Computed values

We ran PBEsol on HSE06 geometries on an O vacancy with added H (charge +3; 0.3 Å into the amorphous InGaZnO4 from the interface; nearest its centre are H at 0.0 Å, O at 1.0 Å and Zn at 2.5 Å) in a stack of amorphous SiO2 on amorphous InGaZnO4 (model 2) (remark: atoms' shifts narrowly missed their lab check; one small model of the interface; includes a wider rearrangement of the stack; atoms move off their sites; the passivant doesn't stay bonded at the defect) and found that its initial-state In 3d binding energy shift due to the defect, for a single atom 3.0 Å from the defect centre is 1.36 eV, its initial-state O 1s binding energy shift due to the defect, for a single atom 3.1 Å from the defect centre is 1.00 eV, its initial-state O 1s binding energy shift due to the defect, for a single atom 3.2 Å from the defect centre is 1.08 eV, its initial-state contribution to the defect-induced Si 2p binding-energy shift ΔEB of an individual atom 3.3 Å from the defect center (algebraically lower of 2 distinct shifts at that distance) is 0.82 eV, its change in Si 2p binding energy on introducing the defect (initial-state model, single atom, higher in value of 2 kinds of site 3.3 Å from the defect centre) is 1.32 eV and its initial-state O 1s binding energy shift due to the defect, for a single atom 3.4 Å from the defect centre is 1.09 eV.